Computed values

compound  symmetry  system  method  remark  result
AsSeCl  P21/m, no. 11  atomically thin sheet, 2-layer-thick film  MGGAC  -  calculated energy band gap 1.47 eV
Sc3Ru2Cu  P4/mmm  -  HSE06  -  calculated energy band gap 0.00 eV
La2Pd2Ge  P4/mbm, no. 127  -  MACE-MPA-0 (machine-learned potential)  -  wavenumber of the lowest-lying optical phonon at the Brillouin zone centre (negative if imaginary) 35.60 cm^-1
NaCdVO4  Cmcm  Cl substituting for O (2-fold site), 1 in 16  PBEsol  -  cell spin magnetic moment 1 μ_B
ScAgHfS4  Imma, no. 74  -  r2SCAN  -  E_f -1.64 eV per atom
GeSi7  R-3m, no. 166  silicon-site aluminum (next to 6 Si), 1 out of 28  MN12-SX  -  D(E) averaged from about 0.4 eV below to about 0.4 eV above EF 0.411 states/eV per atom
CrPt3  P63/mmc  (0001) surface, 11.2 Å film  r2SCAN  -  γ_surf 1.73 J/m²
Ir2O2F3  -  (001)-oriented slab, around 11 Å in thickness, indices relative to the ordered structure's axes  PBEsol  -  lattice parameter along the a axis 4.653 Å; unit-cell edge length b 6.654 Å; mean NN distance 1.948 Å; vertical height h between the lowest and highest atoms 10.95 Å
ZrInSeS  R3m, no. 160  zirconium-site tungsten, 1 out of 7  LDA  doubtful: it includes the strain energy of another functional's geometry  ΔE_sub 3.22 eV
Hf2ZrPt3Al3  Amm2, no. 38  -  MS2  doubtful: the cells may differ in a second way, such as a distortion that only some of them made, so their differences needn't come from the stated change  D(E) averaged from about 0.4 eV below to about 0.4 eV above EF 0.584 states/eV per atom
Hf6PtAl2  P-62m  Zn substituting for Al, 1 in 6  PBEsol  -  D(E) averaged from about 0.4 eV below to about 0.4 eV above EF 0.895 states/eV per atom
BaNiSe2O8  R-3, no. 148  neutral oxygen interstitial, vs. pure elements, 36 atoms/cell  r2SCAN  -  defect formation enthalpy ΔHf 2.42 eV
Ba4LaO5  I4  -  PBEsol  -  D(E) averaged from about 0.4 eV below to about 0.4 eV above EF 0.206 states/eV per atom
CsGeBiBr6  P312, no. 149  -  PBEsol  -  mean high-frequency relative permittivity 3.826; directionally averaged long-wavelength refractive index 1.956
Sc2Ni6Si  P-3m1  -  PBEsol  -  atomic volume 12.7 Å³ per atom
WPt2Ni  I4/mmm, no. 139  -  r2SCAN  -  D(E) averaged from about 0.2 eV below to about 0.2 eV above EF 0.638 states/eV per atom; average Fermi velocity 3.697 10⁵ m/s
SrRuPb2O6 (001)  P21/c, no. 14  16.6 Å thin film  PBEsol+DMFT  -  calculated energy band gap 0.00 eV
Ca4AuSnN2 (110)  Amm2, no. 38  4.3 Å thin film  r2SCAN+D3(BJ)  -  workfunction 3.20 eV
CrB-type NbB  -  -  SCAN+rVV10  doubtful: it includes the strain energy of another functional's geometry  E_f -0.82 eV per atom
Ti2IrO5  C2/m, no. 12  -  r2SCAN  -  D(E) averaged from about 0.4 eV below to about 0.4 eV above EF 0.300 states/eV per atom; spin polarization near the Fermi level 82.00 %; maximum site-projected spin moment 0.483 μ_B
MoFe2B4 (001)  Immm, no. 71  18.8 Å thin film  PBEsol  -  mean NN distance 1.937 Å; distance between the top and bottom atomic planes of the slab 17.09 Å; shortest nearest-neighbor distance 1.778 Å
CsTlF2  C2/m  (001) surface, 16.2 Å film  vdW-DF3-opt1  -  ionization potential 5.74 eV
YCu4P2  P42/mnm, no. 136  neutral antisite copper on the yttrium sublattice, 28-atom host supercell  PBEsol  -  D(E) averaged from about 0.4 eV below to about 0.4 eV above EF 0.255 states/eV per atom
Cd4HgSTe4 (11-20)  R3m, no. 160  4.5 Å thin film  LDA  doubtful: it includes the strain energy of another functional's geometry  γ_surf 0.27 J/m²
CoPt3Ni3  Imm2, no. 44  -  PBEsol  without LO-TO splitting  highest optical phonon frequency at Γ 265 cm^-1
Nb6PtGe  Pm-3, no. 200  neutral germanium vacancy, vs. pure elements, 32 atoms/cell  PBEsol  -  defect formation enthalpy ΔHf 3.82 eV
Ti3Ir2NiGa3  P-62m, no. 189  -  PBEsol  -  wavenumber of the lowest-lying optical phonon at the Brillouin zone centre (negative if imaginary) 102.2 cm^-1
PdF4  Fdd2  (100) surface, 6.9 Å film  r2SCAN  -  ionization potential 9.01 eV
Mg2ScZrAu2Ag2  P-4m2, no. 115  zirconium-site hafnium, 1 out of 4  PBEsol  -  D(E) averaged from about 0.4 eV below to about 0.4 eV above EF 0.540 states/eV per atom
TiCoNi2Al2  Cmmm  (010) surface, 18.6 Å film  HSE06  -  calculated energy band gap 0.00 eV
ReB2-type RuB2 (11-20)  P63/mmc, no. 194  8.7 Å thin film  v2-sregTM  -  workfunction 5.19 eV
Rb2Ag2HfTe4  C222, no. 21  -  PBEsol  -  electron effective mass m* 0.49 m0